DFT results

| Compound | System | Method | Remark | Bond length between adsorbate F and surface Hf [Å] | Height above the topmost non-hydrogen atom of the adsorbate-free surface [Å] |
|---|---|---|---|---|---|
| hydroxyl-covered monoclinic HfO2(001) with a bridging OH density of 7.6 × 10¹⁴ cm⁻² | F atom (bonded to Hf of the surface) of reacted HF (split into F (on Hf) and H (on O)), adsorbed at an areal density of 0.95/nm² | r²SCAN+rVV10 | other products may be lower | 1.99 | 0.7 |